First-principles data

Within DD-PBE0 on HSE06 geometries, the (Zr$_\text{Al}$ + Zr$_\text{Al}$) complex in AlN (charge -1, spin 1/2, about Cs symmetry, nucleus: Al with 4 N at 1.87 to 1.89 Å, 2.82 Å from the atom with the most spin, mean of 2 alike) is found to have a ²⁷Al C$_{Q}$ of -3.39 MHz and a net spin within the atom's Voronoi cell of 0.047 electrons.